Computed values

According to PBE+D3, a slab cut parallel to the (11-20) plane of InGaNAs (about 8 Å thick (on the ordered crystal's own axes), with P for the outermost As) has an electron affinity of 4.7 eV.
At the r2SCAN level, SiSn [Imm2] shows a volume of 27 Å³/atom.